Calculated properties

We ran DFT-r2SCAN on the Ni3Al2Sb2(0 1 0) surface (Cm, No. 8) (9.8 Å thick) (remark: doubtful: it includes the strain energy of another functional's geometry) and found that its E_surf is 1.27 J/m2. When the Ag(11-20) surface (R-3m, No. 166) (7.1 Å thick) is calculated with LDA (VWN) (remark: doubtful: it includes the strain energy of another functional's geometry), the E_surf is 1.37 J/m2. In experiments on Ag (Fm-3m), the mean surface energy is 1.14 J/m². When the ZrTaC2(1 1 0) surface (P4/mmm, No. 123) (6.9 Å thick) is calculated with PET-MAD-S 1.6 (machine-learned potential), the E_surf is 1.69 J/m2. We ran TPSS on the ordered Ga0.4Al0.6As(1 0 0) surface (Imm2, No. 44) (8.1 Å thick) (remark: doubtful: it includes the strain energy of another functional's geometry) and found that its E_surf is 0.67 J/m2. When the α-V2O5(0 1 0) surface (11.7 Å thick) is calculated with MACE-MPA-0 (machine-learned potential), the E_surf is 0.58 J/m2. We ran SevenNet-l3i5 (machine-learned potential) on the tetragonal SnF2(0 0 1) surface (8.2 Å thick) and found that its E_surf is 0.05 J/m2. When the HfWN2(11-20) surface (P-6m2, No. 187) (4.4 Å thick) is calculated with DFT-PBEsol, the E_surf is 2.83 J/m2. When the ordered W0.6Mo0.4(1 1 0) surface (I4/mmm, No. 139) (4.4 Å thick) is calculated with DFT-PBEsol, the E_surf is 3.26 J/m2. When the TaSiC2(11-20) surface (P3m1, No. 156) (4.8 Å thick) is calculated with DFT-PBEsol, the E_surf is 2.30 J/m2. We ran DFT-r2SCAN on the EuFe2As2(1 0 1) surface (I4/mmm, No. 139) (11.0 Å thick) (remark: doubtful: it includes the strain energy of another functional's geometry) and found that its E_surf is 0.81 J/m2. When the Cd3S2Te(11-20) surface (P-3m1, No. 164) (8.0 Å thick) is calculated with MACE-MPA-0 (machine-learned potential), the E_surf is 0.29 J/m2. We ran DFT-r2SCAN on the NaSn2As2(11-20) surface (R-3m, No. 166) (4.1 Å thick) (remark: doubtful: it includes the strain energy of another functional's geometry) and found that its E_surf is 0.55 J/m2. When the CaZn2Sb2(11-20) surface (P-3m1, No. 164) (6.6 Å thick) is calculated with MACE-MPA-0 (machine-learned potential), the E_surf is 0.49 J/m2. When the Ni2In3(10-10) surface (P-3m1, No. 164) (11.3 Å thick) is calculated with DFT-PBEsol, the E_surf is 1.49 J/m2. When the Ag2O3(0 1 0) surface (Fdd2, No. 43) (6.5 Å thick) is calculated with SevenNet-l3i5 (machine-learned potential), the E_surf is 0.83 J/m2. When the (010) surface of Mo3WSi8 (Immm) (7.8 Å film) is calculated with SevenNet-l3i5 (machine-learned potential), the E_surf is 1.68 J/m2. When the B2 CoAl(1 1 0) surface (3.9 Å thick) is calculated with EAM (force field), the E_surf is 3.05 J/m2. When the Mn2CdSi(1 1 0) surface (P4/mmm, No. 123) (7.7 Å thick) is calculated with PET-OMat-S (machine-learned potential), the E_surf is 1.07 J/m2. We ran DFT (LDA) on the Al2Ru(1 1 0) surface (Fm-3m, No. 225) (4.1 Å thick) and found that its E_surf is 1.70 J/m2. We ran MACE-MPA-0 (machine-learned potential) on the ordered HgSe0.5Te0.5(11-20) surface (P3m1, No. 156) (6.9 Å thick) and found that its E_surf is 0.08 J/m2. We ran BLYP on the (110) surface of Lu2Si2O7 (C2/m) (5.3 Å film) (remark: doubtful: it includes the strain energy of another functional's geometry) and found that its E_surf is 1.06 J/m2. We ran DFT-PBE on the AlBNP(11-20) surface (P3m1, No. 156) (7.9 Å thick) and found that its E_surf is 1.23 J/m2. When the (001) surface of rutile CrO2 (P42/mnm) (5.8 Å film) is calculated with DFT-r2SCAN (remark: doubtful: it includes the strain energy of another functional's geometry), the E_surf is 1.43 J/m2. We ran DFT-PBE on the ordered Ga0.4Al0.6Sb(0 1 0) surface (Cm, No. 8) (6.6 Å thick) and found that its E_surf is 0.53 J/m2. We ran Buckingham (force field) on the (1 0 0) surface plane of TiO2(B) (11.7 Å thick) and found that its E_surf is 1.20 J/m2. In the lab, TiO2 (rutile, P42/mnm) shows a mean surface energy of 2.2 J/m² (surface enthalpy). When the B1 ZnO(1 1 0) surface (13.8 Å thick) is calculated with rigid-ion Morse (force field), the E_surf is 1.94 J/m2. We ran PET-OMat-S (machine-learned potential) on the ordered PtGe0.5Si0.5(1 0 0) surface (Pmn21, No. 31) (7.3 Å thick) and found that its E_surf is 1.18 J/m2. When the RbKS3(1 0 0) surface (Cmc21, No. 36) (7.4 Å thick) is calculated with PET-OMAD-S (machine-learned potential), the E_surf is 0.25 J/m2. When the GaAl2N2As(1 0 0) surface (P21, No. 4) (15.5 Å thick) is calculated with MACE-MPA-0 (machine-learned potential), the E_surf is 0.62 J/m2. When the TiGa3(1 1 1) surface (Pm-3m, No. 221) (4.5 Å thick) is calculated with DFT-PBEsol, the E_surf is 1.06 J/m2. We ran RPBE on the hexagonal InN(11-20) surface (5.3 Å thick) (remark: doubtful: it includes the strain energy of another functional's geometry) and found that its E_surf is 1.17 J/m2. We ran DFT-PBEsol on the (10-11) surface of CoAlO3 (R-3) (7.9 Å film) and found that its E_surf is 2.65 J/m2.